Q: What does r2SCAN+U give for perovskite erbium manganite?
A: The rigidity modulus is 80 GPa and the Young's modulus (Y) is 209 GPa.

Q: What does DFT-r2SCAN give for Nb2Fe3Ru [P6_3/mmc]?
A: The rigidity modulus is 69 GPa and the Young's modulus (Y) is 184 GPa.

Task: estimate the DFT-r2SCAN result for TiTa2Co9 [P4/mmm].
Answer: rigidity modulus 92 GPa and Young's modulus (Y) 243 GPa

Q: What does DFT-r2SCAN give for Mn4Ni3Cu9 [P4/mmm]?
A: The rigidity modulus is 58 GPa and the Young's modulus (Y) is 155 GPa.

Task: estimate the r2SCAN+U result for NaMnCrO4 [Imma].
Answer: rigidity modulus 56 GPa and Young's modulus (Y) 150 GPa

Task: estimate the DFT-r2SCAN result for Ge2TeO6 [P-31m].
Answer: rigidity modulus 98 GPa and Young's modulus (Y) 254 GPa

Q: What does DFT-r2SCAN give for Ni5SiB2 [I4/mcm]?
A: The rigidity modulus is 54.1 GPa and the Young's modulus (Y) is 151 GPa.

Task: estimate the DFT-r2SCAN result for YNiO3 [Pnma].
Answer: rigidity modulus 89 GPa and Young's modulus (Y) 233 GPa

Task: estimate the r2SCAN+U+rVV10 result for Be2Co(BO3)2 [R-3].
Answer: rigidity modulus 43 GPa and Young's modulus (Y) 112 GPa

Q: What does DFT-PBEsol give for BaSn2 [P-3m1]?
A: The rigidity modulus is 20 GPa and the Young's modulus (Y) is 52 GPa.

Q: What does DFT-r2SCAN give for Sc3TiO2N2 [R-3m]?
A: The rigidity modulus is 141 GPa and the Young's modulus (Y) is 346 GPa.

Q: What does r2SCAN+rVV10 give for Ba2Sr2BiSbTe [P2_12_12_1]?
A: The rigidity modulus is 19 GPa and the Young's modulus (Y) is 47 GPa.